Simulation summary

Task: estimate the PBEsol on HSE06 geometries result for Li on Al's site next to a vacancy of N in wurtzite AlN [P63mc] (charge 0, spin 1/2, about Cs symmetry, nucleus: Al with 3 N at 1.82 to 1.84 Å, 3.45 Å from the atom with the most spin) (remark: the isotropic part lacks core polarization).
Answer: ²⁷Al Fermi contact coupling A_iso 19.6 MHz and ²⁷Al anisotropic hyperfine constant b (A∥ = a + 2b) 7.98 MHz